polar orthorhombic (Pca21) Hf0.5Zr0.5O2 with Fe on 12.5% of the cation sites and compensating vacancies on 3.12% of the O sites, stress-free, one quasi-random Hf14Zr14Fe4O62 cell
functional: r2SCAN+rVV10
mean Born effective charge of Fe: 3.65 e
mean Born effective charge of Hf: 5.24 e
mean Born effective charge of Zr: 5.32 e
mean Born effective charge of O: -2.62 e